When a neutral vacant lanthanum site in Pt8La2P (#8) (33-atom host supercell, chemical potentials taken from the elemental phases) is calculated with HSE (remark: doubtful: it includes the strain energy of another functional's geometry), the ΔEf is 5.96 eV.

We ran HSE on a neutral vacant sulfur site (next to 1 Cd and 3 Zn) in ordered Cd0.4Zn0.6S0.6Se0.4 (#8) (30-atom host supercell, chemical potentials taken from the elemental phases) and found that its ΔEf is 3.38 eV.

When a neutral Sn vacancy in CaLa2CSn (P4/mmm) (30-atom cell, from the pure elements) is calculated with GGA-PBEsol, the ΔEf is 3.52 eV.

When a neutral vacant fluorine site in GaYF6 (#225) (32-atom host supercell, chemical potentials taken from the elemental phases) is calculated with SevenNet-l3i5 (machine-learned potential), the ΔEf is 5.28 eV.